DFT results

ZrTi2Co2Si3 (Cmcm)
functional: LDA
remark: doubtful: it includes the strain energy of another functional's geometry
energy of mixing from Zr3Co2Si3 and Ti3Co2Si3 in the Cmcm structure: 6.098 meV/atom